r²SCAN on HSE06 geometries run on wurtzite AlN (P63mc), Ti dopant on an Al site next to a Zr dopant on an Al site (Ti(Al)–Zr(Al)), charge 0, spin 1, about Cs symmetry, nucleus: N with 3 Al at 1.88 to 1.92 Å, 1 Ti at 2.04 Å and 1 Zr at 2.70 Å, 2.04 Å from the atom with the most spin (remark: the ground state is unsure) finished: quadrupole coupling eQVzz/h of ¹⁴N = -0.82 MHz, net spin on the atom (in its Voronoi cell) = 0.057 electrons
r²SCAN on HSE06 geometries run on wurtzite GaN (P63mc), interstitial Au atom (Au(i)), charge +2, spin 1/2, about Cs symmetry, nucleus: N with 2 Ga at 1.89 Å and 1 Au at 1.90 Å, with the most spin finished: quadrupole coupling eQVzz/h of ¹⁴N = 3.35 MHz, net spin on the atom (in its Voronoi cell) = 0.699 electrons